Computed values

| formula | space group | case | functional | theoretical energy band gap [eV] |
|---|---|---|---|---|
| NiV3TiZr | R3m, rhombohedral | in the ZrTiV3Ir lattice | r2SCAN | 0.0 |
| HfLu2SrO6 | R-3, rhombohedral | biaxially strained by +1% in the (0001) plane | HSE06 | 5.5 |